Simulation summary

Fe2 Ni2 Pd1 Pt1 (space group P2/m, monoclinic) (+1.5% shear deformation between [001] and [010]) was studied in PBE, where its net spin moment equals 1.28 μ_B/atom.

Within PBE, ordered Cd0.75Hg0.25S0.375Se0.625 (space group R3m, rhombohedral) (remark: doubtful: it includes the strain energy of another functional's geometry) is found to have a ΔHf of -0.34 eV per atom.

Within HSE06, a nanosheet of ordered Sb2S1.5Se1.5 (+2% in-plane biaxial strain) is found to have a computed min. direct gap of 1.679 eV.

Fe1 Nb1 P1 (space group F-43m, cubic) was studied in BLYP (remark: without LO-TO splitting), where its highest-frequency Γ mode without LO–TO splitting equals 284 cm-1.

TiCoGa5 (space group P4/mmm) (at 12 GPa) was studied in PBE, where its DOS near EF (about ±0.2 eV) equals 0.367 states/eV per atom.

Ga1 Mn2 P3 (space group P-6m2, hexagonal) (under 9 GPa) was studied in LDA, where its net spin moment equals 0.10 μ_B/atom.

Within r²SCAN, Cu1 In1 O1 (space group Aem2, orthorhombic) (uniaxially strained by -0.5% along [100]) is found to have a DOS near EF (about ±0.4 eV) of 0.162 states/eV per atom.

In1 Li1 Se1 Te1 (space group I212121, orthorhombic) (ε_biax = +1.5% in the (001) plane, all other strains zero) was studied in AM05, where its computed E_gap equals 1.48 eV.

Within PBEsol, PtAu2CoSi4 (space group Pm) is found to have a mass density of 10.61 g cm⁻³, a mean NN distance of 2.373 Å, an a-axis lattice constant of 5.585 Å, a unit cell dimension b of 3.615 Å, a c of 5.898 Å and a lattice parameter β (conventional cell) of 91.25 deg.

ordered K0.5Li0.5NbO3 (space group R3, rhombohedral) was studied in SevenNet-0 (machine-learned potential), where its lowest zone-center optical phonon frequency (negative if imaginary) equals 41.99 cm-1.

Within PBEsol, lithium niobate-type TiFeO3 (+0.75% equibiaxial strain in (0001)) is found to have a largest single-site spin moment (m_max) of 3.601 Bohr magnetons, a strain energy Es of 1.051 meV per atom and a mean in-plane stress (negative in compression) of 2.432 GPa. When unstrained TiFeO3 (ilmenite, R-3) is measured, the ordered moment is 4 μB (for Fe).

Within r²SCAN, nitratine (sodium nitrate) (under 8 GPa) (remark: doubtful) is found to have a direction-averaged hole mass mh (harmonic mean) of 6.243 m_e.